First-principles data

Calculations on Ac_{Na}× (site 1 of 2) in KNa2AcI6 (space group R3) (30-atom cell) with HSE03 yield a theoretical largest eigenvalue gap in the neighborhood of the Fermi level of 3.034 eV, a theoretical electronic gap between occupied and empty levels of 0.864 eV, a total spin magnetic moment of the cell of 2 μB and a maximum atom-resolved spin moment of 0.307 μB.